Simulation summary

An O atom (bonded to H and C, and to Ga of the surface; donating an H bond to N) of intact adsorbed iPrOH on bare (10-10) face of GaN (adsorbed at a surface density of 1.01 × 10¹⁴ per cm²) was studied in r²SCAN+rVV10 (remark: at best metastable, as a reacted form is lower), where its length of the O–H bond equals 1.08 angstrom, its length of the O–C bond equals 1.46 angstrom, its d(O–Ga_surf) equals 1.99 angstrom, its H-bond distance between its own H and the accepting N atom equals 1.53 angstrom and its height z (z = 0 at the top heavy atom of the adsorbate-free surface) equals 1.5 angstrom.
A gain peak (mostly the N-H stretch of NH bonded to C and Hf) in the infrared difference spectrum (after less before, reacting groups only, field normal to the surface, 20 cm-1 line width) of the step O-HfCl3* + MeNH2 → O-HfCl2(NHMe)* + HCl (earlier: HfCl4 binds at O-H and loses Cl as HCl) on α-cristobalite SiO2(101) with a single-silanol density of 4.9 nm⁻² (cell covering 1.6 square nanometres) was studied in r²SCAN+rVV10 (remark: such values missed their lab check in r2SCAN+rVV10; the product may have lower forms), where its harmonic frequency ω equals 3457 cm^-1.
a Si vacancy near the interface of SiO2 on 4H-SiC(1-100) (3.8 Å into the 4H-SiC from interface 2, at a site bonded to 4 C) was studied in r2SCAN meta-GGA (remark: one site in one model; the same calculation in HSE06 missed its lab check), where its -2/-3 trap level above the valence band edge of 4H-SiC equals 2.51 eV.
Within r²SCAN on r²SCAN+rVV10 geometries, intact adsorbed SiHCl3 on clean c-TaN(100) with a distorted structure (adsorbed at a surface density of 0.65 × 10¹⁴ per cm²) (remark: the thin slab distorts; the surface is metastable, as it has a lower form; partly dissociated, with a bond stretched by over 18%; at best metastable, as a reacted form is lower) is found to have a Φ (with adsorbate) of 3.87 eV.
Er on the Y site (Er_Y) in YAl3N4 (yttrium aluminum nitride) (Cm) (ordered phase of the alloy) was studied in DD-RSH-CAM, where its ZPL of the conduction-band-to-defect transition (initial charge state +1) equals 3.13 eV, its reorganisation energy λ for electron capture by a centre of charge +1 equals 0.98 eV, its average phonon energy for electron capture in charge state +1 equals 60 meV, its classical electron capture barrier for charge state +1 equals 1.18 eV, its peak photon energy emitted if electron capture by the +1 charge state is radiative equals 2.15 eV and its 300 K emission peak width (FWHM) for capture of a CBM electron by the +1 charge state equals 0.63 eV.
the first transition state for Y–O bond cleavage in Y(OH)F(H2O)-OY(OH)2(H2O) (Y2O3 cluster model) by H3PO4 in water (3 further explicit waters, etchant at 1 mol/L, a path on which the metal first binds the new group; at this point: Y-O forms) was studied in B3LYP-D4/C-PCM, where its absolute value of the imaginary frequency equals 88 cm^-1.
A defect pair of S on the O site and Zr on the Hf site (S_O–Zr_Hf) in monoclinic HfO2 (charge +1, spin 1/2, on the O site with 3 Hf at a mean 2.08 Å, about C1 symmetry, nucleus: S with 2 O at 2.35 to 2.58 Å, 3 Hf at 2.43 to 2.78 Å and 1 Zr at 2.89 Å, part of the defect and with the most spin) was studied in PBEsol on HSE06 geometries (remark: this charge is never the stable one), where its ³³S quadrupolar coupling constant C_Q equals -28.8 MHz and its integrated spin magnetization in the atom's Voronoi volume equals 0.488 electrons.
Within BEEF-vdW on rev-vdW-DF2 geometries, an ordered monolayer of the amine C8H19N (R-NH2 → RNH2*, R = octyl) on clean (001) surface of tetragonal, β-Mo2N-structured W2N (remark: this kind of calculation missed its lab check) is found to have a coverage Γ with the lowest energy per adsorbed molecule (3.64 or 5.46) of 3.64 molecules/nm².
Within r²SCAN+rVV10//rev-vdW-DF2, Mo(OH)Cl4* → MoOCl4* + H* on the Si-terminated Mo5Si3(110) surface (remark: the same calculation in rev-vdW-DF2 missed its lab check) is found to have an E_TS − E_IS, with the adsorbed reactant as initial state of 0.90 eV.
Within optB88-vdW//rev-vdW-DF2, the fragmentation of surface-bound Ti(CH3)Cl3 into TiCl3 and CH3 adsorbates on Al-terminated Al3Ti(110) after preadsorption of 17.9 × 10¹⁴ Ti atoms/cm² (1.4 nm² of surface per periodic cell) (remark: the same calculation in rev-vdW-DF2 missed its lab check on clean surfaces' barriers; the saddle has no imaginary mode on a rigid slab; the surface itself rearranges) is found to have a TS energy vs. gas-phase reactant of -6.08 eV.
Within harmonic transition-state theory on r²SCAN+rVV10//rev-vdW-DF2, SiH3SiH2* dissociation to SiH3* and SiH2* on Si-precovered, Si-terminated Mo3Si(110) (14.8 added atoms/nm²) (1.35 nm² of surface per periodic cell) (remark: the same calculation in rev-vdW-DF2 missed its lab check on clean surfaces' barriers; the layer has a lower arrangement that the search missed) is found to have a log10 of the rate constant of the forward reaction in s⁻¹ at 200 °C of 2.4, a log10 of the rate constant of the forward reaction in s⁻¹ at 300 °C of 4.1 and a log10 of the rate constant of the forward reaction in s⁻¹ at 400 °C of 5.3.
Ta on the Al site (Ta_Al) in Al2SbAs (P-4m2) (ordered phase of the alloy) was studied in HSE06 hybrid DFT (remark: spin-orbit coupling matters here, and is left out; less sure for a partly filled d or f shell), where its ε(+1/0) − E_v equals 0.58 eV and its E_c − ε(+1/0) equals 0.76 eV.